Computed values

## CuHg$_{2}$InTe$_{4}$ [Cm, no. 8], (010)-plane biaxial strain: +3.6%, cell clamped out of plane
PBEsol results
energy difference ΔE with respect to the unstrained lattice: 24.38 meV atom⁻¹
avg. in-plane stress (+ = tension): 3.141 GPa

## beta-Ga$_{2}$O$_{3}$, (001)-plane biaxial strain: -4.5%, cell clamped out of plane
PBEsol results
energy difference ΔE with respect to the unstrained lattice: 55.99 meV atom⁻¹
avg. in-plane stress (+ = tension): -19.42 GPa

## Cd$_{2}$ZnSeTe$_{2}$ [I-4m2, no. 119], strained +2.4% in shear between [001] and [100]
LDA results
energy difference ΔE with respect to the unstrained lattice: 1.330 meV atom⁻¹
shear stress τ: 0.614 GPa

## Li3AgCl4 [R3m], -1% biaxial strain in the (0001) plane
BLYP results
energy difference ΔE with respect to the unstrained lattice: 0.487 meV atom⁻¹
avg. in-plane stress (+ = tension): -0.328 GPa

## Mg$_{4}$Cd$_{2}$TeSe$_{5}$ [P1, no. 1], uniaxial strain ε = -2% along [001]
r2SCAN results
energy difference ΔE with respect to the unstrained lattice: 1.592 meV atom⁻¹
uniaxial stress (tension positive): -0.882 GPa

## Ruddlesden-Popper Sr$_{2}$TiO$_{4}$, strained +1.5% in shear between [001] and [110]
PET-OMat-S (machine-learned potential) results
energy difference ΔE with respect to the unstrained lattice: 0.710 meV atom⁻¹
shear stress τ: 1.077 GPa

## In$_{2}$AlN$_{3}$ [P3m1, no. 156], uniaxial strain ε = -1.5% along [0001]
AM05 results
energy difference ΔE with respect to the unstrained lattice: 2.661 meV atom⁻¹
uniaxial stress (tension positive): -3.978 GPa

## Ca$_{2}$AuBi [Fm-3m, no. 225], (001)-plane biaxial strain: -1.5%
r2SCAN results
energy difference ΔE with respect to the unstrained lattice: 4.347 meV atom⁻¹
avg. in-plane stress (+ = tension): -1.740 GPa

## MgHg3S4 [P3m1], +6.75% shear strain between [1-100] and [0001]
r²SCAN+D3(BJ) results
energy difference ΔE with respect to the unstrained lattice: 4.478 meV atom⁻¹
shear stress τ: 0.860 GPa

## rock-salt SnSe [Fm-3m], -4.5% uniaxial strain along [111], other dimensions held
r2SCAN results
energy difference ΔE with respect to the unstrained lattice: 14.14 meV atom⁻¹
uniaxial stress (tension positive): -3.765 GPa

## ordered BeHgS$_{0.5}$Te$_{1.5}$ [Pmm2, no. 25], (001)-plane biaxial strain: -3%, cell clamped out of plane
PBEsol results
energy difference ΔE with respect to the unstrained lattice: 18.08 meV atom⁻¹
avg. in-plane stress (+ = tension): -4.045 GPa

## HfO$_{2}$ [Pca2$_{1}$, no. 29], uniaxial strain ε = +0.5% along [100]
r2SCAN results
energy difference ΔE with respect to the unstrained lattice: 0.280 meV atom⁻¹
uniaxial stress (tension positive): 1.601 GPa

## ordered Mg$_{0.5}$Zn$_{0.5}$S$_{0.25}$Te$_{0.75}$ [Pmm2, no. 25], uniaxial strain ε = +2% along [100]
PBEsol results
energy difference ΔE with respect to the unstrained lattice: 1.725 meV atom⁻¹
uniaxial stress (tension positive): 0.981 GPa

## RaAuSeF [P4/nmm, no. 129], (110)-plane biaxial strain: -1.5%
PET-MAD-S 1.6 (machine-learned potential) results
energy difference ΔE with respect to the unstrained lattice: 1.200 meV atom⁻¹
avg. in-plane stress (+ = tension): -0.486 GPa

## SnSSe [I4$_{1}$md, no. 109], uniaxial strain ε = +1% along [110]
r2SCAN results
energy difference ΔE with respect to the unstrained lattice: 0.377 meV atom⁻¹
uniaxial stress (tension positive): 0.478 GPa

## Pt$_{2}$Te [P6$_{3}$/mmc, no. 194], uniaxial strain ε = +1.5% along [1-100]
CHGNet 0.3.0 (machine-learned potential) results
energy difference ΔE with respect to the unstrained lattice: 0.718 meV atom⁻¹
uniaxial stress (tension positive): 0.767 GPa

## InGa2P3 [I-4m2], -2.4% biaxial strain in the (001) plane
PBEsol+D3 results
energy difference ΔE with respect to the unstrained lattice: 9.740 meV atom⁻¹
avg. in-plane stress (+ = tension): -3.047 GPa

## As$_{2}$Se$_{3}$ [P-3m1, no. 164], (0001)-plane biaxial strain: +2.4%, cell clamped out of plane
rev-vdW-DF2 results
energy difference ΔE with respect to the unstrained lattice: 10.54 meV atom⁻¹
avg. in-plane stress (+ = tension): 2.766 GPa

## Mn$_{2}$P [I4/mcm, no. 140], strained +3.6% in shear between [001] and [110]
PET-OMAD-S (machine-learned potential) results
energy difference ΔE with respect to the unstrained lattice: 5.102 meV atom⁻¹
shear stress τ: 4.436 GPa

## BaPb$_{3}$S$_{4}$ [Cmmm, no. 65], uniaxial strain ε = +0.8% along [010]
PBEsol results
energy difference ΔE with respect to the unstrained lattice: 0.695 meV atom⁻¹
uniaxial stress (tension positive): 1.007 GPa

## monoclinic Ba$_{2}$BiSbO$_{6}$, uniaxial strain ε = +1% along [100]
rVV10 results
energy difference ΔE with respect to the unstrained lattice: 0.737 meV atom⁻¹
uniaxial stress (tension positive): 1.556 GPa

## CdB2PbO6 [R-3], +2.4% biaxial strain in the (10-10) plane, other dimensions held
PET-OMat-S (machine-learned potential) results
energy difference ΔE with respect to the unstrained lattice: 9.494 meV atom⁻¹
avg. in-plane stress (+ = tension): 5.008 GPa

## ceria (CeO2) [Fm-3m], -3% biaxial strain in the (110) plane
revTPSS results
energy difference ΔE with respect to the unstrained lattice: 23.79 meV atom⁻¹
avg. in-plane stress (+ = tension): -9.421 GPa

## chalcopyrite ZnSnAs$_{2}$ [I-42d, no. 122], -2.4% axial strain along [001] at fixed cross-section
PBEsol+U results
energy difference ΔE with respect to the unstrained lattice: 4.211 meV atom⁻¹
uniaxial stress (tension positive): -2.280 GPa